| crystal | case | theory | remark | dopant–vacancy pair binding energy, adjacent Nb vacancy, positive if attractive [eV] | relative activation energy for vacancy hopping vs Nb (barrier difference less binding) [eV] |
|---|---|---|---|---|---|
| substitutional bismuth on an niobium site in a-NbN | mean over sites | r2SCAN | not checked against measurements; a learned potential made the glass; some hops differ from the host atom's; sites were chosen for an easy hop of the host's atom | 0.52 | -1.53 |